Calculated properties

GGA-PBE predicts that PrBeSi in P6_3/mmc has a bulk modulus of 87 GPa. r²SCAN gives WIr in P4/mmm a bulk modulus of 363 GPa.